At the r2SCAN+rVV10 level, trigonal Au1 Hf1 Ti1 (P-3m1, trigonal) shows a volume per atom of 17.9 Å3/atom.

According to DFT (r2SCAN), rhombohedral Bi1 Na1 O6 Zr2 (R3, rhombohedral) (remark: doubtful: two programs disagree under PBEsol) has a formation energy of -2.82 eV per atom.